Computed values

compound & symmetry & case & theory & result \\
\hline
Ag2ZrTe3 & C2/m & (40-1) surface, ending in Te over half a plane of Ag and Te & r²SCAN+rVV10 & mean tensile surface stress (τ$_{11}$ + τ$_{22}$)/2 0.2 N/m \\
ordered Ba$_{0.25}$Sr$_{0.75}$O & Cmmm & terbium-on-strontium substitution (TbSr), 2b lattice site, (x, y, z) = (0.5, 0, 0), growth limit where this defect forms most easily & r²SCAN with HSE06 band edges & formation energy E$_f$ of the defect with charge +1 for a Fermi level at the top of the valence band -3.67 eV; formation energy E$_f$ of the defect with charge 0 for a Fermi level at the top of the valence band 0.49 eV \\
CdGeAsP (001) surface & I2$_1$2$_1$2$_1$ & outermost layer half a layer of As, subsurface CdGe, from the bulk band edges & hybrid DFT (HSE06) & E$_{vac}$ − E$_{CBM}$ 4.36 eV \\
Chevrel phase InMo$_6$S$_8$ (11$\bar{2}$0) surface & - & outermost layer S, subsurface S & DFT (r2SCAN) & displacement of surface sulfur atoms away from the middle of the slab 0.02 angstrom \\
Sn(Se$_{0.9695}$O$_{0.0305}$)$_2$ & P$\bar{3}$m1 & statistically disordered mixed crystal & r²SCAN+rVV10 & mean first-shell distance R for Sn–Se pairs 2.71 angstrom; mean first-shell distance R for Sn–O pairs 2.17 angstrom \\
Ti3As & P42/n & (100) surface, ending in Ti over As and Ti & DFT (r2SCAN) & surface energy σ 1.88 J/m² \\
La3Ni2B2N3 & I4/mmm & neutral N vacancy, site 2b at 0 0 0.5, N-rich & DFT (r2SCAN) & formation energy before relaxation 3.43 eV \\
tetragonal rutile SnO$_2$ & - & nitrogen–fluorine defect pair (NO–FO) & hybrid DFT (HSE06) & metastable (4+/3+) CTL above the VBM 0.45 eV; metastable (4+/3+) CTL below the CBM 2.39 eV; metastable (3+/2+) CTL above the VBM 0.85 eV; metastable (3+/2+) CTL below the CBM 1.99 eV \\